{"formula": "AlCNa", "sg": "P4/nmm", "xc": "r²SCAN", "calculated energy band gap [eV]": 2.4}
{"formula": "Cu2Ta3Ti", "sg": "P4mm", "xc": "r²SCAN", "net spin moment [μB per atom]": 0.0}
{"formula": "In3Se2Te2", "sg": "R-3m", "xc": "optB86b-vdW", "E_exf [meV Å⁻²]": 22.4}
{"formula": "La2NiSb", "sg": "Pnma", "case": "(101) surface", "xc": "r2SCAN+rVV10", "WF [eV]": 3.6}
{"formula": "B4MgTa", "sg": "P6/mmm", "xc": "r²SCAN", "mean atomic volume [Å³ per atom]": 9}
{"formula": "CaSnO3", "sg": "R-3", "xc": "r2SCAN+rVV10", "electron density-of-states effective mass [m₀]": 0.39, "minimum directional electron effective mass [m₀]": 0.37, "m*_e along the heaviest axis [m₀]": 0.46, "interband spacing to the next-higher band at the electron band edge [eV]": 3.45, "hole density-of-states effective mass [m₀]": 15.86, "hole effective mass in the lightest direction [m₀]": 3.28}
{"formula": "MgO2Ti", "sg": "P63/mmc", "xc": "r²SCAN", "mean atomic volume [Å³ per atom]": 9}
{"formula": "BaMg(CO3)2", "sg": "R-3c", "xc": "r²SCAN", "net spin moment [μB per atom]": 0.0}
{"formula": "WSe2:Ta (N_Ta = 10^19.4 cm⁻³, T_growth = 1100 °C, anion share = 0.6)", "xc": "HSE06 with PBEsol spin-orbit shift", "acceptor level E_A [eV]": 0.151}
{"formula": "TeTh", "sg": "P-6m2", "xc": "r2SCAN+rVV10", "net spin moment [μB per atom]": 0.0}
{"formula": "As4Mg", "sg": "P41212", "xc": "HSE06", "calculated lowest direct bandgap [eV]": 1.50}
{"formula": "F4LiO2Tc", "sg": "P-421m", "case": "(001) surface plane", "xc": "r2SCAN+rVV10", "semilocal ionization energy [eV]": 9.22, "electron affinity χ from a semilocal functional [eV]": 6.10}
{"formula": "knock-on displacement of Ge in SiC at a strain of −2%", "xc": "PBEsol", "energy stored in the Frenkel pair [eV]": 16.0}
{"formula": "Zr2CuSb3", "sg": "P-4m2", "case": "(001) surface", "xc": "r²SCAN", "surface energy γ [J m⁻²]": 0.7}
{"formula": "ClILu2O2", "sg": "P4mm", "xc": "HSE06", "calculated energy band gap [eV]": 4.1}
{"formula": "C: diamond with 1 C and 3 H added, in charge state +1, structure 697ca6", "xc": "PBEsol", "ΔE vs. initial structure [eV]": -2.68}